First-principles data

slab model of the orthorhombic Pca21 ZrO2 (010) surface (free-standing, 6 cation layers), bulk P along [001], H2O surface density of 3 per 27 Å² on each of the two faces by LDA on r2SCAN+rVV10 geometries (remark: not checked against measurements) => energy relative to the bulk monoclinic (P21/c) phase and free H2O at 0 K -244.7 meV per cation, energy of the crystal that it was cut from relative to the bulk monoclinic (P21/c) phase 40.1 meV per cation
slab model of the orthorhombic Pca21 Hf0.5Zr0.5O2 (100) surface (free-standing, 2 cation layers), 2 H2O adsorbed for every 26 Å² of each face, alternately stacked Hf and Zr planes, polar direction parallel to c by r2SCAN+rVV10 (remark: not checked against measurements) => energy relative to the bulk monoclinic (P21/c) phase and free H2O at 0 K -26.3 meV per cation, energy of the crystal that it was cut from relative to the bulk monoclinic (P21/c) phase 38.7 meV per cation
substrate-free HfO2 film 6 cation layers thick, cut parallel to the (001) plane of the monoclinic P21/c crystal, after adsorption of 2 H2O per 26 Å² on each of the two surfaces by r2SCAN on r2SCAN+rVV10 geometries (remark: not checked against measurements) => energy relative to the bulk monoclinic (P21/c) phase and free H2O at 0 K -22.9 meV per cation